Simulation summary

LAK predicts that CoPdSi2 (Pmc21) has an atomic volume of 13.4 Å³ per atom.